Formula  Space group  Case  Functional  Remark  Result
amorphous SiO2 with 4.1 OH per nm²  -  F atom (bonded to Ti; accepting an H bond from O; one of 4 alike) of intact adsorbed TiF4, coverage 0.69 per nm²  r2SCAN on r2SCAN+rVV10 geometries  one small patch, and a learned potential made the glass; the surface is metastable, as it has a lower form  Bader charge of F (ground state) -0.72 e; Bader charge of F (with the core hole, counting its charge) 0.01 e; adsorbate's gain of Bader electrons with the core hole (which overstates the charge transfer) 0.12; range of the initial-state F 1s shifts over the like atoms (highest less lowest) 0.39 eV
pristine (0001) facet of α-phase Al2O3  -  F atom (bonded to S, and to Al of the surface) of intact adsorbed SF6, areal coverage of 0.73 per square nanometer  r2SCAN on r2SCAN+rVV10 geometries  less sure, as electrons probably drifted into a level that the hole pulls down  Bader charge of F (with the core hole, counting its charge) 0.00 e; adsorbate's gain of Bader electrons with the core hole (which overstates the charge transfer) 0.16
CaF2  Fm-3m  vacancy of F, charge -1, atom: F with 4 Ca at 2.30 to 2.39 Å, 2.8 Å from the defect  r2SCAN  leaves out electrons in basins with no nucleus  Bader charge of F (ground state) -0.87 e; change in the Bader charge of F (from the perfect crystal) -0.02 e
tetragonal titanium aluminide  P4/mmm, No. 123  F at a vacancy trap on the Al sublattice, F at a site neighboring 4 Ti  r2SCAN  run without spin, though r2SCAN would give the crystal moments  Bader charge of F -0.87 e; Bader volume of F 10.4 Å³
monoclinic HfO2 (-111) surface after fluorination (18.3 × 10¹⁴ F atoms/cm²)  -  surface F atom (bonded to Hf, and to Al of the adsorbate; 0.4 Å below the adsorbate-free surface's top heavy atom) beside reacted AlMe3 (split into CH3Al (on F) and C2H6 (with no bond to the surface)), areal coverage of 0.76 per square nanometer  r2SCAN on r2SCAN+rVV10 geometries  the surface is metastable, as it has a lower form; other products may be lower; less sure, as electrons probably drifted into a level that the hole pulls down  Bader charge of F (with the core hole, counting its charge) -0.04 e
bare Mo(110)  -  F atom (bonded to 3 Mo of the surface) of the adsorbed product of the step WF5* → WF4* + F* (earlier: WF6 dissociates at its bond to F), coverage 0.89 per nm²  r2SCAN on r2SCAN+rVV10 geometries  the product may have lower forms  Bader charge of F (ground state) -0.75 e; Bader charge of F (with the core hole, counting its charge) -0.08 e; adsorbate's gain of Bader electrons with the core hole (which overstates the charge transfer) 0.37
clean TiN(100)  -  F atom (bonded to C; one of 4 alike) of intact adsorbed hexafluorobutadiene, areal coverage of 0.86 per square nanometer  r2SCAN on r2SCAN+rVV10 geometries  partly dissociated, with a bond stretched by over 18%; at best metastable, as a reacted form is lower  Bader charge of F (ground state) -0.68 e; Bader charge of F (with the core hole, counting its charge) 0.02 e; adsorbate's gain of Bader electrons with the core hole (which overstates the charge transfer) 0.56; range of the initial-state F 1s shifts over the like atoms (highest less lowest) 0.12 eV
NH2/NH-terminated β-Si3N4(0001) with 6.0 NH2 nm⁻² and 6.0 NH nm⁻²  -  F atom (bonded to W; one of 6 alike) of intact adsorbed WF6, areal coverage of 0.67 per square nanometer  r2SCAN on r2SCAN+rVV10 geometries  -  Bader charge of F (ground state) -0.63 e; range of the initial-state F 1s shifts over the like atoms (highest less lowest) 0.25 eV
bare amorphous InGaZnO4  -  F atom (in a molecule with no bond to the surface; bonded to Cl; 2.0 Å above the adsorbate-free surface's top heavy atom) of intact adsorbed ClF3, coverage 0.86 per nm²  r2SCAN on r2SCAN+rVV10 geometries  one small patch, and a learned potential made the glass; partly dissociated, with a bond stretched by over 18%; at best metastable, as a reacted form is lower  Bader charge of F (ground state) -0.40 e
F–Si(100)(2×1) with one Si–F bond per dimer atom  -  F atom (bonded to Si of the surface; one of 2 alike) of reacted F2 (split into 2 × F (on Si)), areal coverage of 0.85 per square nanometer  r2SCAN on r2SCAN+rVV10 geometries  other products may be lower  Bader charge of F (ground state) -0.83 e; Bader charge of F (with the core hole, counting its charge) -0.03 e; adsorbate's gain of Bader electrons with the core hole (which overstates the charge transfer) 0.21
hydroxylated anatase TiO2(001), with 4.7 terminal OH per nm²  -  F atom (bonded to 2 Ti of the surface) of reacted MoF6 (split into F5MoO (with O from the slab, on Ti) and F (on Ti)), coverage 0.78 per nm²  r2SCAN on r2SCAN+rVV10 geometries  the real surface's full reconstruction is left out; other products may be lower  Bader charge of F (ground state) -0.72 e; Bader charge of F (with the core hole, counting its charge) -0.01 e; adsorbate's gain of Bader electrons with the core hole (which overstates the charge transfer) 0.32
bare Pnma-NiSi(010) (shortest cell edge along b)  -  F atom (in F5Mo; bonded to Mo, and to Si of the surface; one of 2 alike) of reacted MoF6 (split into F4Mo (on Ni and Si) and 2 × F (on Si)), areal coverage of 0.89 per square nanometer  r2SCAN on r2SCAN+rVV10 geometries  the thin slab distorts; the surface is metastable, as it has a lower form; other products may be lower  Bader charge of F (ground state) -0.83 e; Bader charge of F (with the core hole, counting its charge) -0.10 e; adsorbate's gain of Bader electrons with the core hole (which overstates the charge transfer) 0.49; range of the initial-state F 1s shifts over the like atoms (highest less lowest) 0.15 eV
bare cubic TaN(100), distorted  -  F atom (in C4F2; bonded to C; one of 2 alike) of reacted hexafluorobutadiene (split into C4F2 (on N and Ta) and 4 × F (on Ta)), coverage 0.65 per nm²  r2SCAN on r2SCAN+rVV10 geometries  the thin slab distorts; the surface is metastable, as it has a lower form; other products may be lower  Bader charge of F (ground state) -0.66 e; Bader charge of F (with the core hole, counting its charge) 0.03 e; adsorbate's gain of Bader electrons with the core hole (which overstates the charge transfer) 0.81; range of the initial-state F 1s shifts over the like atoms (highest less lowest) 0.25 eV
clean C54-TiSi2(001)  -  F atom (bonded to Si; one of 2 alike) of intact adsorbed SiF4, areal coverage of 0.64 per square nanometer  r2SCAN on r2SCAN+rVV10 geometries  the thin slab distorts; the surface is metastable, as it has a lower form; a bond of the surface opens  Bader charge of F (ground state) -0.83 e; Bader charge of F (with the core hole, counting its charge) -0.04 e; adsorbate's gain of Bader electrons with the core hole (which overstates the charge transfer) 0.65
CoSi2(111) without adsorbates, its outer trilayer consisting of one Co plane between two Si planes  -  F atom (in F3Si; bonded to Si; one of 3 alike) of reacted SiF4 (split into F3Si (on Co) and F (on Si)), areal coverage of 0.91 per square nanometer  r2SCAN on r2SCAN+rVV10 geometries  other products may be lower  Bader charge of F (ground state) -0.84 e; Bader charge of F (with the core hole, counting its charge) -0.04 e; adsorbate's gain of Bader electrons with the core hole (which overstates the charge transfer) 0.54
Al  Fm-3m  F trapped at a vacancy, F next to 3 Al  r2SCAN  -  Bader charge of F -1.04 e; Bader volume of F 11.8 Å³